First-principles data

Y$_{2}$Sc$_{3}$N$_{5}$ [C2/m], scandium-site titanium (Ti$_{\mathrm{Sc}}$) (site 1 of 2), 1 in every 9 substituted by PBE (remark: doubtful: it includes the strain energy of another functional's geometry) => energy of substitution 0.37 eV
ordered Sn$_{0.5}$Ge$_{1.5}$HfN$_{4}$ [Pm] by PET-MAD-S 1.6 (machine-learned potential) => compression modulus 105 GPa
wurtzite AlN [P63mc], (11-20) surface, 9.3 Å film by PBE+D2 => E$_{vac}$ − E$_{CBM}$ 2.85 eV [observed: AlN (P63mc): electron affinity = 1.9 eV]
(110) SrCaPBr surface [P4/mmm], 6.1 Å slab by r2SCAN => E$_{vac}$ − E$_{CBM}$ 2.35 eV
tantala (Ta$_{2}$O$_{5}$) [Cmmm], oxygen-site chlorine (Cl$_{\mathrm{O}}$) (site 3 of 3), 1 in every 20 substituted by r2SCAN+D3(BJ) (remark: doubtful: it includes the strain energy of another functional's geometry) => energy of substitution 3.59 eV
(010) MgSb$_{2}$ surface [P2$_{1}$/m], 10.1 Å slab by PBE => DOS within ~0.2 eV of E$_{F}$ 0.191 states/eV per atom
SbVSe4 [P2/m], sheet, 2 layers by PBE+D3(BJ) (remark: doubtful: the cells may differ in a second way, such as a distortion that only some of them made, so their differences needn't come from the stated change) => ⟨d$_{NN}$⟩ 2.515 Å
Hf2TiCN2 [P-3m1], (10-10) surface, 5.5 Å film by MS2 (remark: doubtful: it includes the strain energy of another functional's geometry) => surface energy γ 2.98 J m-2